When TlIn3Ga4C6 in Pm is calculated with r2SCAN meta-GGA, the mean bond length at the Ga site for 3-fold coordination is 2.066 angstrom and the mean bond length at the Tl site for 3-fold coordination is 2.253 angstrom.